We ran r2SCAN+SOC on ScAl<sub>4</sub>P<sub>5</sub> [I-4, tetragonal] (in the ScAl<sub>4</sub>As<sub>5</sub> lattice) and found that its calculated bandgap is 2.14 eV.

When Nb2Ni3RhAl6 [I4mm] is calculated with HSE06 hybrid DFT, the calculated bandgap is 0.00 eV.

When Cs<sub>2</sub>KMoF<sub>6</sub> [Fm-3m, cubic] is calculated with DFT (PBEsol), the calculated bandgap is 1.91 eV.

We ran r2SCAN meta-GGA on HfTiIr<sub>2</sub>Au<sub>2</sub>Ga<sub>2</sub> [P-4m2, tetragonal] and found that its enthalpy of formation is -0.51 eV atom⁻¹.

When Hf<sub>2</sub>V<sub>3</sub>Mn [R-3m, rhombohedral] is calculated with DFT (PBEsol), the lowest optical phonon frequency at Γ (imaginary shown as negative) is 148.0 cm^-1.

When hcp Al is calculated with HSE12s, the calculated bandgap is 0.00 eV. Experimentally, Al (Fm-3m) has a band gap of 0 eV (a metal, no gap).

We ran HSE06 hybrid DFT on La<sub>4</sub>O<sub>4</sub>TeS [Cmmm, orthorhombic] and found that its calculated smallest direct gap is 3.425 eV, its hole effective mass m<sub>h</sub>* harmonically averaged over directions is 0.643 m_e, its Voigt–Reuss–Hill shear modulus is 28.45 GPa, its Young's modulus (Voigt–Reuss–Hill average) is 75.69 GPa, its ν<sub>VRH</sub> is 0.330 and its isotropic aggregate V<sub>P</sub> is 4.278 km/s.

When TaAl [Cmcm, orthorhombic] is calculated with DFT-LDA, the electronic density of states near the Fermi level (within about 0.2 eV) is 0.468 states/eV per atom and the avg. Fermi velocity v<sub>F</sub> is 5.088 10⁵ m/s.

When SrMoF<sub>6</sub> [P312, trigonal] ((11-20) in-plane biaxial strain of +0.8%) is calculated with HSE06 hybrid DFT, the average volume per atom is 17.3 Å3/atom.

We ran r2SCAN meta-GGA on Cd<sub>6</sub>S<sub>5</sub>Se [C222, orthorhombic] and found that its theoretical density is 4.876 g cm⁻³, its mean distance to the closest neighbouring atom is 2.554 angstrom, its a-axis lattice constant is 5.922 angstrom, its unit cell dimension b is 17.75 angstrom, its unit-cell edge length c is 5.921 angstrom and its mean distance between the cadmium site and the 4 closest atoms is 2.564 angstrom.

When SrRuPb<sub>2</sub>O<sub>6</sub> [R-3, rhombohedral] is calculated with AM05+SOC, the electronic density of states near the Fermi level (within about 0.2 eV) is 0.424 states/eV per atom, the largest local magnetic moment (spin contribution) is 0.942 Bohr magnetons and the maximum absolute site-resolved orbital moment m<sub>orb</sub> is 0.049 Bohr magnetons.

When Ta<sub>4</sub>CN [I-4m2, tetragonal] is calculated with r2SCAN meta-GGA, the enthalpy of formation is -0.69 eV atom⁻¹.

When Li<sub>3</sub>GaP<sub>2</sub>O<sub>8</sub> [C2/m, monoclinic] is calculated with DFT (PBEsol), the enthalpy of formation is -2.32 eV atom⁻¹.

We ran r2SCAN meta-GGA on Ba<sub>4</sub>In<sub>2</sub>AlGaO<sub>10</sub> [Imm2, orthorhombic] and found that its average volume per atom is 15.5 Å3/atom.

When Ta<sub>2</sub>NbRu [P4/mmm, tetragonal] is calculated with DFT (PBEsol), the lowest optical phonon frequency at Γ (imaginary shown as negative) is 121.3 cm^-1.

When CoNi2Cd3 [P4/mmm] is calculated with DFT-LDA (remark: doubtful: it includes the strain energy of another functional's geometry), the enthalpy of formation is 0.14 eV atom⁻¹.

We ran TM on AlBiO<sub>2</sub> [C2/m, monoclinic] and found that its average volume per atom is 13.6 Å3/atom.

When In<sub>5</sub>PAs<sub>2</sub>Sb<sub>2</sub> [C2/m, monoclinic] (shear strain of +6.75% between the [001] and [010] directions) is calculated with PET-MAD-S 1.6 (machine-learned potential) (remark: without LO-TO splitting), the highest optical phonon frequency at Γ is 218 cm^-1.

When SrCd<sub>3</sub>O<sub>4</sub> [Pm-3m, cubic] is calculated with OFR2, the electronic density of states near the Fermi level (within about 0.2 eV) is 0.141 states/eV per atom.

When MnPtBr6 [R-3] is calculated with PBEsol+SOC (remark: not the ground state), the largest local magnetic moment (spin contribution) is 4.245 Bohr magnetons and the maximum absolute site-resolved orbital moment m<sub>orb</sub> is 0.029 Bohr magnetons.

When Al<sub>2</sub>InGa<sub>2</sub>As<sub>5</sub> [Cm, monoclinic] is calculated with DFT (PBEsol), the B<sub>0</sub> is 67 GPa.

When TaVW<sub>2</sub> [P2/m, monoclinic] is calculated with r2SCAN+SOC, the electronic density of states near the Fermi level (within about 0.2 eV) is 0.878 states/eV per atom and the avg. Fermi velocity v<sub>F</sub> is 4.447 10⁵ m/s.

We ran HSE06 hybrid DFT on Ti6InGaN2 [Fm-3m] and found that its electronic density of states near the Fermi level (within about 0.4 eV) is 0.783 states/eV per atom and its max. Γ phonon freq. (computed cell) is 615.5 cm^-1.

When Lu<sub>2</sub>OSeF<sub>2</sub> [R-3m, rhombohedral] is calculated with SevenNet-l3i5 (machine-learned potential), the Voigt–Reuss–Hill shear modulus is 45.85 GPa, the Young's modulus (Voigt–Reuss–Hill average) is 121.5 GPa, the elastic stiffness c11 is 182.5 GPa, the elastic stiffness c12 is 106.3 GPa, the elastic stiffness c13 is 72.84 GPa and the elastic stiffness c33 is 173.7 GPa.

We ran DFT (PBEsol) on YAgSe<sub>2</sub> [C2/m, monoclinic] and found that its hole effective mass m<sub>h</sub>* harmonically averaged over directions is 0.324 m_e, its Voigt–Reuss–Hill shear modulus is 19.93 GPa, its Young's modulus (Voigt–Reuss–Hill average) is 52.44 GPa, its max. Γ phonon freq. (computed cell) is 201.7 cm^-1, its ν<sub>VRH</sub> is 0.316 and its isotropic aggregate V<sub>P</sub> is 3.530 km/s.

When Mo<sub>3</sub>Rh<sub>5</sub> [Amm2, orthorhombic] is calculated with r2SCAN meta-GGA, the a-axis lattice constant is 4.370 angstrom, the unit cell dimension b is 5.454 angstrom, the unit-cell edge length c is 9.561 angstrom, the theoretical density is 11.70 g cm⁻³ and the mean distance to the closest neighbouring atom is 2.691 angstrom.

When AgPdSn [Amm2] (on the lattice of AgInSn) is calculated with r2SCAN+SOC, the electronic density of states near the Fermi level (within about 0.2 eV) is 0.378 states/eV per atom and the avg. Fermi velocity v<sub>F</sub> is 7.750 10⁵ m/s.

When CaMg<sub>2</sub>Bi<sub>2</sub> [P-3m1, trigonal] ((0001) in-plane biaxial strain of +0.75%) is calculated with HSE06 hybrid DFT, the calculated bandgap is 0.96 eV.

We ran PET-MAD-S 1.6 (machine-learned potential) on FrRbK<sub>2</sub>OBr<sub>2</sub> [I4mm, tetragonal] (remark: without LO-TO splitting) and found that its highest optical phonon frequency at Γ is 258 cm^-1.

We ran DFT-LDA on I-Cu<sub>2</sub>WS<sub>4</sub> [I-42m, tetragonal] and found that its average volume per atom is 19.4 Å3/atom.

We ran HISS on Zr<sub>2</sub>PtPd [Amm2, orthorhombic] and found that its electronic density of states near the Fermi level (within about 0.2 eV) is 0.350 states/eV per atom and its avg. Fermi velocity v<sub>F</sub> is 4.734 10⁵ m/s.

When Au<sub>2</sub>AlGaS<sub>4</sub> [I-4, tetragonal] is calculated with r2SCAN meta-GGA, the enthalpy of formation is -0.60 eV atom⁻¹.